At the HSE06 level, cubic Au₃Cr in Pm-3m (remark: doubtful: it includes the strain energy of another functional's geometry) shows a formation energy per atom of -0.11 eV atom⁻¹. At the LDA level, trigonal Pd₃TeSSe₄ in P3m1 (remark: doubtful: it includes the strain energy of another functional's geometry) shows a formation energy per atom of -0.33 eV atom⁻¹.